{"compound": "NiV₂O₆", "space_group": "P1̄", "method": "r2SCAN+U", "remark": "without LO-TO splitting", "ω_max(Γ) [cm^-1]": 1004}
{"compound": "BaBi₂O₆", "space_group": "P3̄1m", "method": "r2SCAN+rVV10", "remark": "without LO-TO splitting", "ω_max(Γ) [cm^-1]": 579}
{"compound": "ilmenite-type CuVO₃", "space_group": "R3̄", "method": "r2SCAN+rVV10", "remark": "without LO-TO splitting", "ω_max(Γ) [cm^-1]": 712}